wurtzite GaN (space group P63mc), Pt on Ga's site, charge 0, spin 3/2, about C3v symmetry, nucleus: Ga with 4 N at 1.93 to 1.95 Å, 3.21 Å from the atom with the most spin, mean of 6 alike | HSE06 (remark: the isotropic part lacks core polarization) | principal value of A(⁶⁹Ga) closest to zero: -3.68 MHz | gallium-69 hyperfine parameter along the principal axis of second-strongest coupling: -4.53 MHz | ⁶⁹Ga principal hyperfine coupling constant (largest in magnitude): -6.12 MHz